Compound & Space group & Theory & Volume per atom [Å³ per atom] \\
\hline
CdIrF6 & R-3 & GGA-PBEsol & 14.1 \\